{"compound": "monoclinic K3AsBr6", "space_group": "P21/c", "method": "r²SCAN+rVV10", "computed least direct gap [eV]": 3.40}
{"compound": "SrFeCmHfO6", "space_group": "F-43m", "method": "HSE06 hybrid DFT", "computed least direct gap [eV]": 3.74, "computed band gap with spin-orbit coupling [eV]": 3.46}